Simulation summary

We ran PET-OMAD-S+D3(BJ) (machine-learned potential) on Bi6Te5Se in P3m1 and found that its G_Hill is 18.43 GPa, its Hill-averaged Young's modulus is 48.57 GPa, its elastic constant C11 is 66.72 GPa, its elastic constant C12 is 24.33 GPa, its elastic constant C13 is 39.66 GPa and its elastic constant C33 is 59.09 GPa.
When alpha-AgSbS2 in C2/c (+1.5% uniaxial strain along [001]) is calculated with mBJ, the CBM effective mass is 0.80 m₀.